DFT results

Compound; Space group; System; Theory; Result
Zr3CN; R3m; -; LDA; DOS near EF (about ±0.4 eV) 0.563 states/eV per atom
WSe6ICl6; P-1; S substituting for Se (site 3 of 3), 1 in 12; r²SCAN+D3(BJ)-ATM+SOC; DOS near EF (about ±0.4 eV) 0.445 states/eV per atom
tetragonal Zr3Sb4; I4/mmm, #139; substitutional silicon on the antimony site (next to 4 Sb and 6 Zr), 12.5% Si substitution; vdW-DF2; DOS near EF (about ±0.4 eV) 0.668 states/eV per atom
trigonal ordered Sr0.5Ca0.5Si2; P-3m1, #164; -; HSE06; DOS near EF (about ±0.4 eV) 0.131 states/eV per atom
trigonal Y9Al3N2; P-3m1, #164; neutral yttrium vacancy (13-fold site), 28-atom supercell; PBEsol; DOS near EF (about ±0.4 eV) 0.665 states/eV per atom
monoclinic Ga5PNAs2Sb; Cm, #8; -; r2SCAN; "DOS near EF (about ±0.4 eV) 0.050 states/eV per atom; E_mix (ref. Ga5N2As2Sb and Ga5P2As2Sb, both Cm) 0.872 meV per atom"
monoclinic MnAl5; P2_1/m, #11; -; HISS; DOS near EF (about ±0.4 eV) 0.323 states/eV per atom
tetragonal AuAg15In4; P4/mmm, #123; substitutional silicon on the indium site (site 2 of 2), 1-in-8 replacement; r²SCAN+D3(BJ)-ATM+SOC; DOS near EF (about ±0.4 eV) 0.291 states/eV per atom
tetragonal Fe9CoPt2; P4/mmm, #123; -; PBEsol; "DOS near EF (about ±0.4 eV) 0.828 states/eV per atom; DOS spin polarization near EF -38.85 %; largest atomic spin magnetic moment 2.820 μB"
Nb2RuB2; P4/mnc; -; PBEsol; DOS near EF (about ±0.4 eV) 0.564 states/eV per atom
orthorhombic Au14CuGe; Amm2, #38; -; PBEsol; DOS near EF (about ±0.4 eV) 0.323 states/eV per atom
Ti4NbMo3C4; R3m; neutral C vacancy (next to 2 Mo, 1 Nb and 3 Ti), 24-atom cell; HSE06; DOS near EF (about ±0.4 eV) 0.528 states/eV per atom
orthorhombic Sr2PtZn; Amm2, #38; substitutional gallium on the zinc site, 1-in-6 replacement; PBEsol; DOS near EF (about ±0.4 eV) 0.568 states/eV per atom
L12 NbRu3; Pm-3m; Ge substituting for Nb, 25% Ge; r2SCAN; DOS near EF (about ±0.4 eV) 1.052 states/eV per atom
tetragonal ordered Ba0.75Sr0.25Mg; P4/mmm, #123; neutral antisite barium on the magnesium sublattice (14-fold site), 32-atom supercell; HSE06; DOS near EF (about ±0.4 eV) 0.848 states/eV per atom
HfZr7N8; P-6m2; -; PBEsol; "DOS near EF (about ±0.4 eV) 0.265 states/eV per atom; Voigt–Reuss–Hill shear modulus 160.9 GPa; E_VRH 401.8 GPa; elastic constant C11 510.0 GPa; elastic constant C12 150.0 GPa; elastic constant C13 132.0 GPa"